When hexagonal Mg₃ZnGa₃Ge₂ (P6̄2m, hexagonal) is calculated with r2SCAN meta-GGA, the real part of the dielectric constant at a wavelength of 633 nm is -9.1 and the imaginary permittivity ε″ at 633 nm is 48.
We ran r2SCAN meta-GGA on RhPd5Zn6 (Cmmm) and found that its real part of the dielectric constant at a wavelength of 633 nm is -5.3 and its imaginary permittivity ε″ at 633 nm is 15.
When orthorhombic Hf₃Ru₄Ge (Pmmm, orthorhombic) is calculated with r2SCAN meta-GGA, the real part of the dielectric constant at a wavelength of 633 nm is 12 and the imaginary permittivity ε″ at 633 nm is 20.
When tetragonal WNi₉Si₂ (P4/mmm, tetragonal) is calculated with r2SCAN meta-GGA, the real part of the dielectric constant at a wavelength of 633 nm is -6.8 and the imaginary permittivity ε″ at 633 nm is 34.
We ran r2SCAN meta-GGA on tetragonal Sc₄Mg₃Pd (P4/mmm, tetragonal) and found that its real part of the dielectric constant at a wavelength of 633 nm is -3.8 and its imaginary permittivity ε″ at 633 nm is 14.
We ran r²SCAN+rVV10 on Zr3TaS8 (R-3m) and found that its real part of the dielectric constant at a wavelength of 633 nm is 13 and its imaginary permittivity ε″ at 633 nm is 4.6.
We ran r2SCAN meta-GGA on Ir4InSn6 (I-42m) and found that its real part of the dielectric constant at a wavelength of 633 nm is 10 and its imaginary permittivity ε″ at 633 nm is 12.
We ran r2SCAN meta-GGA on tetragonal Sr₂MgIr₄Sb₃ (P4̄m2, tetragonal) and found that its real part of the dielectric constant at a wavelength of 633 nm is 1.3 and its imaginary permittivity ε″ at 633 nm is 16.
When orthorhombic Ti₆O (Cmmm, orthorhombic) is calculated with r2SCAN meta-GGA, the real part of the dielectric constant at a wavelength of 633 nm is 4.3 and the imaginary permittivity ε″ at 633 nm is 30.
We ran r²SCAN+rVV10 on rhombohedral Bi₂InTe₄ (R3̄m, rhombohedral) and found that its real part of the dielectric constant at a wavelength of 633 nm is 12 and its imaginary permittivity ε″ at 633 nm is 25.
We ran r2SCAN meta-GGA on cubic Nb₃Mo₁₃ (Pm3̄m, cubic) and found that its real part of the dielectric constant at a wavelength of 633 nm is -1.2 and its imaginary permittivity ε″ at 633 nm is 29.
We ran r2SCAN meta-GGA on tetragonal Sc₂MgRh₂ (P4/mbm, tetragonal) and found that its real part of the dielectric constant at a wavelength of 633 nm is -0.06 and its imaginary permittivity ε″ at 633 nm is 15.
We ran r2SCAN meta-GGA on cubic CuZr₄Se₈ (F4̄3m, cubic) and found that its real part of the dielectric constant at a wavelength of 633 nm is 8.0 and its imaginary permittivity ε″ at 633 nm is 14.
We ran r²SCAN+rVV10 on tetragonal Y₂AuSb₄ (P4̄m2, tetragonal) and found that its real part of the dielectric constant at a wavelength of 633 nm is 1.2 and its imaginary permittivity ε″ at 633 nm is 12.
When tetragonal ScTiCu₄GaAl (P4/mmm, tetragonal) is calculated with r2SCAN meta-GGA, the real part of the dielectric constant at a wavelength of 633 nm is 0.87 and the imaginary permittivity ε″ at 633 nm is 13.
When trigonal LaYAg₂Sn₂ (P3m1, trigonal) is calculated with r2SCAN meta-GGA, the real part of the dielectric constant at a wavelength of 633 nm is 0.83 and the imaginary permittivity ε″ at 633 nm is 24.